Computed values

Q: What does HSE give for the (100) surface of Zr2TiO6 (space group P42/mnm) (7.1 Å film)?
A: The calculated E_gap is 4.45 eV.